Q: What does DFT-r2SCAN give for the nitrogen vacancy with an added chlorine atom near the interface of SiO2 deposited on the polar faces of GaN (depth 1.3 Å in the GaN, Ga-polar (0001) face against SiO2, interface 1) (remark: one site in one model; the defect moves or rebonds away from this site; includes a wider rearrangement of the stack; its rebonding leaves an atom further out short of a bond; not checked against measurements)?
A: The detachment energy of chlorine as a free atom, with the charge state staying at +2 is 2.68 eV.

Q: What does DFT-HSE06 give for a regular Si-Si bond site with chlorine added near the interface between SiO2 and a (001)-oriented Si substrate (model 3) (1.6 angstroms inside the silicon from interface 1) (remark: one site in one model; the passivant doesn't stay bonded at the defect; the defect moves or rebonds away from this site; its depth differs with its charge; not checked against measurements)?
A: The detachment energy of chlorine as a free atom, with the charge state staying at 0 is 1.41 eV and the binding energy Eb with respect to a free Cl atom (EF at Si mid-gap, Eb > 0 if bound) is 1.41 eV.